Computed values

a collision-limit estimate on r2SCAN-D4//PBE0-D3(BJ) run on gas-phase reaction SiI(NMe2)3 → SiI(NMe2)2 + NMe2 (remark: not checked against measurements) finished: log10 k_∞ (s⁻¹), upper bound, 200 °C = -18.9, log10 k_∞ (s⁻¹), upper bound, 300 °C = -12.0, log10 k_∞ (s⁻¹), upper bound, 400 °C = -7.2
a collision-limit estimate on ωB97M-V//PBE0-D3(BJ) run on the gas-phase reaction Nb(NtBu)(OiPr)3 → Nb(NtBu)(OiPr)2 + OiPr (remark: not checked against measurements) finished: log10 k_∞ (s⁻¹), upper bound, 200 °C = -28.1, log10 k_∞ (s⁻¹), upper bound, 300 °C = -19.4, log10 k_∞ (s⁻¹), upper bound, 400 °C = -13.3
a collision-limit estimate on r2SCAN-D4//PBE0-D3(BJ) run on gas-phase reaction MoF5(NEt2) → MoF5 + NEt2 (remark: not checked against measurements) finished: log10 k_∞ (s⁻¹), upper bound, 200 °C = -4.0, log10 k_∞ (s⁻¹), upper bound, 300 °C = 0.2, log10 k_∞ (s⁻¹), upper bound, 400 °C = 3.2
a collision-limit estimate on r2SCAN-D4//PBE0-D3(BJ) run on the gas-phase reaction Hf(SiH3)Cl3 → Hf(SiH3)Cl2 + Cl (remark: not checked against measurements) finished: log10 k_∞ (s⁻¹), upper bound, 200 °C = -40.2, log10 k_∞ (s⁻¹), upper bound, 300 °C = -30.1, log10 k_∞ (s⁻¹), upper bound, 400 °C = -23.0